First-principles data

PBE run on GaAl2P3 [Cc] finished: lattice constant a = 6.744 Å, lattice constant b = 11.68 Å, lattice constant c = 6.744 Å, density = 2.873 g/cm³, mean distance to the nearest neighbour = 2.383 Å, β of the conventional cell = 109.5 °